1. CdMnB<sub>4</sub>H<sub>16</sub> (Cmm2), in the MgCdB<sub>4</sub>H<sub>16</sub> lattice: PBEsol average nearest-neighbour interatomic distance 1.305 Å, Mn-site bond length averaged over the 12 nearest neighbours 2.189 Å